DFT results

When RbAg2IBr6 (space group P1) is calculated with r2SCAN+rVV10, the avg. Bader vol. (Rb) is 29.4 Å³, the avg. Bader vol. (Ag) is 23.1 Å³, the avg. Bader vol. (I) is 31.7 Å³ and the avg. Bader vol. (Br) is 35.8 Å³.
We ran r2SCAN+rVV10 on Tl9CmTe6 (space group I4/m) and found that its avg. Bader vol. (Tl) is 29.3 Å³, its average Bader volume of Cm is 22.2 Å³ and its avg. Bader vol. (Te) is 39.2 Å³.
When CoLa6Ge2S14 (space group P3) is calculated with r²SCAN, the avg. Bader vol. (La) is 20.7 Å³, the avg. Bader vol. (Co) is 11.6 Å³, the avg. Bader vol. (Ge) is 12.1 Å³ and the avg. Bader vol. (S) is 27.3 Å³.
We ran r²SCAN on Ni3Sb2Se2 (space group C2/m) and found that its avg. Bader vol. (Ni) is 12.0 Å³, its avg. Bader vol. (Sb) is 22.6 Å³ and its avg. Bader vol. (Se) is 22.0 Å³.
We ran r²SCAN on Ga4Ru5Ta (space group P4/mmm) and found that its avg. Bader vol. (Ta) is 12.1 Å³, its avg. Bader vol. (Ru) is 16.6 Å³ and its avg. Bader vol. (Ga) is 11.2 Å³.
We ran r2SCAN+U on Mn2Cu2O7 (space group C2/c) and found that its avg. Bader vol. (Cu) is 10.3 Å³, its avg. Bader vol. (Mn) is 7.6 Å³ and its avg. Bader vol. (O) is 14.4 Å³.
When TlCsTeSe3 (space group Cmcm) is calculated with r2SCAN+rVV10, the avg. Bader vol. (Cs) is 40.3 Å³, the avg. Bader vol. (Tl) is 34.8 Å³, the avg. Bader vol. (Te) is 27.7 Å³ and the avg. Bader vol. (Se) is 41.3 Å³.
When Bi2AlBaLi (space group I-4m2) is calculated with r2SCAN+rVV10, the avg. Bader vol. (Li) is 3.8 Å³, the avg. Bader vol. (Ba) is 30.1 Å³, the avg. Bader vol. (Al) is 15.9 Å³ and the avg. Bader vol. (Bi) is 48.7 Å³.
We ran r2SCAN+rVV10 on Ba2Pd4GeBi3 (space group P-4m2) and found that its avg. Bader vol. (Ba) is 26.4 Å³, its avg. Bader vol. (Pd) is 22.7 Å³, its avg. Bader vol. (Ge) is 22.0 Å³ and its avg. Bader vol. (Bi) is 27.4 Å³.
We ran r²SCAN on Ti4VGa5 (space group P4/mmm) and found that its avg. Bader vol. (Ti) is 11.9 Å³, its avg. Bader vol. (V) is 12.3 Å³ and its avg. Bader vol. (Ga) is 18.5 Å³.
When BiScSbO6 (space group P-31c) is calculated with r²SCAN, the avg. Bader vol. (Bi) is 15.8 Å³, the avg. Bader vol. (Sc) is 8.3 Å³, the avg. Bader vol. (Sb) is 9.0 Å³ and the avg. Bader vol. (O) is 13.9 Å³.
When Co3Mn2Ge (space group Cmmm) is calculated with r²SCAN, the avg. Bader vol. (Mn) is 10.4 Å³, the avg. Bader vol. (Co) is 11.9 Å³ and the avg. Bader vol. (Ge) is 13.1 Å³.
When Np2Na2O7 (space group P21/c) is calculated with r2SCAN+U, the avg. Bader vol. (Na) is 9.0 Å³, the avg. Bader vol. (Np) is 14.4 Å³ and the avg. Bader vol. (O) is 15.9 Å³.
When In6Ni5Y7Ge3 (space group P-6) is calculated with r²SCAN, the avg. Bader vol. (Y) is 16.2 Å³, the avg. Bader vol. (Ni) is 18.6 Å³, the avg. Bader vol. (In) is 26.0 Å³ and the avg. Bader vol. (Ge) is 23.9 Å³.
When NiHf3P2 (space group Pnma) is calculated with r²SCAN, the avg. Bader vol. (Hf) is 14.9 Å³, the avg. Bader vol. (Ni) is 12.8 Å³ and the avg. Bader vol. (P) is 19.7 Å³.
We ran r²SCAN on Sc3O3N (space group P21/m) and found that its avg. Bader vol. (Sc) is 8.6 Å³, its avg. Bader vol. (O) is 13.6 Å³ and its avg. Bader vol. (N) is 13.9 Å³.
When In2MgS4 (space group I-42m) is calculated with r2SCAN+rVV10, the avg. Bader vol. (Mg) is 6.3 Å³, the avg. Bader vol. (In) is 18.8 Å³ and the avg. Bader vol. (S) is 32.5 Å³.
When Rh7Sc4P6 (space group Im-3m) is calculated with r²SCAN, the avg. Bader vol. (Sc) is 9.9 Å³, the avg. Bader vol. (Rh) is 16.0 Å³ and the avg. Bader vol. (P) is 16.3 Å³.
When Zn3Rh2Ca (space group P6/mmm) is calculated with r²SCAN, the avg. Bader vol. (Ca) is 14.0 Å³, the avg. Bader vol. (Rh) is 20.3 Å³ and the avg. Bader vol. (Zn) is 15.5 Å³.
We ran r²SCAN on IrLaSr2 (space group P3m1) and found that its avg. Bader vol. (Sr) is 42.6 Å³, its avg. Bader vol. (La) is 37.5 Å³ and its avg. Bader vol. (Ir) is 41.5 Å³.
When VMn3Br8 (space group R-3m) is calculated with r2SCAN+U+rVV10, the avg. Bader vol. (Mn) is 12.1 Å³, the avg. Bader vol. (V) is 12.2 Å³ and the avg. Bader vol. (Br) is 33.8 Å³.
When Rh3Sr2Ge2 (space group Pmma) is calculated with r²SCAN, the avg. Bader vol. (Sr) is 20.5 Å³, the avg. Bader vol. (Rh) is 21.3 Å³ and the avg. Bader vol. (Ge) is 23.6 Å³.
When IrZnGa4 (space group I4/mcm) is calculated with r²SCAN, the avg. Bader vol. (Ir) is 20.9 Å³, the avg. Bader vol. (Zn) is 13.4 Å³ and the avg. Bader vol. (Ga) is 16.0 Å³.
We ran r²SCAN on LiKP2O6 (space group C2/c) and found that its avg. Bader vol. (K) is 20.1 Å³, its avg. Bader vol. (Li) is 3.1 Å³, its avg. Bader vol. (P) is 2.9 Å³ and its avg. Bader vol. (O) is 17.7 Å³.